First-principles data

Formula, Symmetry, Case, Method, Remark, "Equilibrium activation energy for diffusion by the Ti vacancy mechanism, relative to its most stable site (Ti-rich limit) [eV]", "Q (V_Ti mechanism, equilibrium, N-rich, from the most stable site) [eV]"
TiN (titanium nitride), "Fm-3m, no. 225", "Sc dissolved, element-rich limits at μ_i = μ_i(pure element) or where a vacancy formation energy reaches zero, other compounds neglected", DFT (r2SCAN), this method missed its lab check, 6.12, 3.91